Formula; Symmetry; Case; Theory; Remark; Result; observed
B7N3P3As; #44; uniaxially strained by +2.4% along [001], zero transverse strain; r2SCAN; -; "⟨dNN⟩ 1.806 Å; shortest B–neighbor distance in the first coordination shell 1.710 Å; longest B bond length in the first coordination shell 1.980 Å"; -
UPt; #63; +3.6% equibiaxial strain in (001), other strain components zero; LDA; doubtful: a label or description may not fit the structure that was computed; net magnetization 0.5 μB per atom; unstrained UPt (CrB type, Cmcm): saturation moment per atom 0.113 μB
RbAgC2; #131; in the unit cell of CsAgC2; PBEsol; doubtful; mh* (harmonic average over directions) 1.156 m0; -
In6AsSb5; #25; -; PBEsol; -; lowest optical phonon frequency at Γ (imaginary shown as negative) 34.30 cm^-1; -
AsPTe2S4; P1; -; PBEsol; -; electron band mass 0.32 m0; -
Ba2CuO2F2; #139; under 4 GPa pressure; r2SCAN; -; "length of lattice vector a 3.868 Å; unit-cell parameter c 14.35 Å; mass density 6.316 g/cm^3; ⟨dNN⟩ 2.347 Å; shortest Cu–neighbor distance in the first coordination shell 1.934 Å; longest Cu bond length in the first coordination shell 1.934 Å"; -
Zn4SeSTe2; Aem2; -; HSE06; -; calculated energy gap 2.2 eV; -
Zr8Zn4InGa3; Immm; -4.5% biaxial strain in the (010) plane; PBEsol; -; average volume per atom 18 Å³ per atom; -